Computed values

According to WC, the (001) surface of MgO [Fm-3m] (6.3 Å film) (remark: doubtful: it includes the strain energy of another functional's geometry) has a surface energy of 0.98 J/m². When the (001) surface of MgO (Fm-3m) is measured, the surface energy is 1.15 J/m² (rock-salt, (001) face).

At the WC level, Ti3NbN4 (11-20) [R-3m] (thickness t = 6.0 Å) (remark: doubtful: it includes the strain energy of another functional's geometry) shows a surface energy of 2.96 J/m².

According to vdW-DF-cx, VAlBi (0001) [P3_112] (thickness t = 7.2 Å) has a surface energy of 1.03 J/m².

According to revPBE, TiNbSi4 (110) [F222] (thickness t = 8.3 Å) (remark: doubtful: it includes the strain energy of another functional's geometry) has a surface energy of 2.22 J/m².